Calculated properties

compound & system & method & remark & added area-specific resistance vs. the undoped boundary [fΩ m²] & resistance–area product (RA) [fΩ m²] & mean electron reflection probability [%] & Landauer G/A [×10¹⁵ S/m²] \\
\hline
manganese replacing aluminum at a Σ5 (210)[001] symmetrical tilt boundary in CsCl-structured RuAl & 2.51 solute atoms per nm² & LDA + Landauer transport & the same calculation in r2SCAN missed its lab check on pure metals' clean boundaries; what a magnetic solute adds depends strongly on the functional; may not be converged & 0.21 & 1.89 & 71.7 & 0.3792 \\
Cu at the Σ = 9 (114)[1$\bar{1}$0] symmetric tilt grain boundary in fcc Ir & substituting for Ir, 0.8 solute atoms per nm² & r2SCAN + Landauer transport & this method missed its lab check on pure metals' clean boundaries; a lower structure may exist; may not be converged & 0.012 & 0.562 & 53.5 & 0.9510 \\
Mn at the Σ5 (001) twist grain boundary in fcc Cu & substituting for Cu, 1.56 solute atoms per nm² & r2SCAN + Landauer transport & this method missed its lab check on pure metals' clean boundaries; what a magnetic solute adds depends strongly on the functional; may not be converged & 0.038 & 0.196 & 17.8 & 0.9097 \\
Sn at the (310)[001] Σ5 STGB of bcc W & substituting for W, 1.26 solute atoms per nm² & LAK + Landauer transport & the same calculation in r2SCAN missed its lab check on pure metals' clean boundaries; may not be converged & 0.3 & 1.59 & 54.9 & 0.3453 \\
Mg_Al substitution at the Σ5 (310)[001] STGB in Cu3Au-type Al$_3$Sc & 0.95 solute atoms per nm² & PBEsol + Landauer transport & the same calculation in r2SCAN missed its lab check on pure metals' clean boundaries; may not be converged & 0 & 1.76 & 50.5 & 0.2877 \\
fcc Rh Σ7(321)[$\bar{1}$11] symmetric tilt GB with Mg solute & substituting for Rh, 1.23 solute atoms per nm² & PBEsol + Landauer transport & the same calculation in r2SCAN missed its lab check on pure metals' clean boundaries; may not be converged & 0.033 & 0.539 & 55.3 & 1.026 \\
Ni at the grain boundary of a Σ7 (321)[$\bar{1}$11] symmetric tilt bicrystal of bcc Mo & substituting for Mo, 1.08 solute atoms per nm² & LAK + Landauer transport & the same calculation in r2SCAN missed its lab check on pure metals' clean boundaries; may not be converged & 0.092 & 0.893 & 50.6 & 0.5665 \\
P on the Ni site at the (111) twin boundary in MnP-type NiSi & 2.63 solute atoms per nm² & LAK + Landauer transport & the same calculation in r2SCAN missed its lab check on pure metals' clean boundaries; may not be converged & 0.050 & 1.68 & 50.5 & 0.3007 \\